Compound	System	Functional	Remark	Result
amorphous Ga-Zn oxide (Ga:Zn = 5:1)	O atom (bonded to 2 Ga and 1 Zn; 3.18 Å from the defect) at an O vacancy holding one H (charge +1; as H on metal; the missing O was bonded to 3 Ga; nearest metals Ga at 1.7 Å, Ga at 2.3 Å, Ga at 2.5 Å, Ga at 2.9 Å and Ga at 3.3 Å)	r2SCAN	such values missed their lab check; a learned potential made the glass	¹⁷O quadrupole coupling C_Q (eQV_zz/h) 6.38 MHz; EFG asymmetry parameter η 0.27
amorphous Ga-Zn-O with Ga:Zn = 2:1	O atom (bonded to 2 Ga and 1 Zn; 2.95 Å from the defect) at an O vacancy (charge +2; the missing O was bonded to 3 Ga; nearest metals Ga at 2.5 Å, Ga at 3.3 Å, Zn at 3.3 Å, Zn at 3.4 Å and Ga at 3.5 Å)	LAK on r²SCAN geometries	such values missed their lab check; a learned potential made the glass; includes a lasting rearrangement of the glass; the sign means little, as η is near 1	¹⁷O quadrupole coupling C_Q (eQV_zz/h) -5.12 MHz